1. Zr2TiSiO8 [Cmmm]: GGA-PBEsol (remark: doubtful: it includes the strain energy of another functional's geometry) formation energy per atom -3.1 eV per atom
2. TiNbSiGe [Pmmm]: r2SCAN+rVV10 (remark: doubtful: it includes the strain energy of another functional's geometry) formation energy per atom -0.4 eV per atom
3. Hf2Ti2VN5 [I4/mmm]: PET-OMat-S (machine-learned potential) formation energy per atom -1.6 eV per atom
4. fluorite ThO₂: SevenNet-l3i5 (machine-learned potential) formation energy per atom -3.9 eV per atom [measured: formation enthalpy -1226 kJ/mol, or -4.236 eV/atom (298.15 K)]
5. BVSi₂ [R3m]: GGA-PBE formation energy per atom 0.1 eV per atom
6. Nb₃AsP₂ [Cm]: PET-MAD-S 1.6 (machine-learned potential) formation energy per atom -1.0 eV per atom
7. NbBiBr₈ [C2/m]: PBE+D3(BJ) formation energy per atom -1.0 eV per atom
8. GaIn₃Te₂Se₂ [F222]: r²SCAN formation energy per atom -0.4 eV per atom
9. WSnSe₄ [P2/m]: GGA-PBE (remark: doubtful: it includes the strain energy of another functional's geometry) formation energy per atom -0.3 eV per atom
10. Sn₄Ir₃Co [R3]: GGA-PBE (remark: doubtful: it includes the strain energy of another functional's geometry) formation energy per atom 0.0 eV per atom
11. Al₂LuScO₆ [P2₁/c]: r²SCAN formation energy per atom -3.4 eV per atom
12. PbHfLaNaO₆ [F4̄3m]: SevenNet-0 (machine-learned potential) formation energy per atom -2.3 eV per atom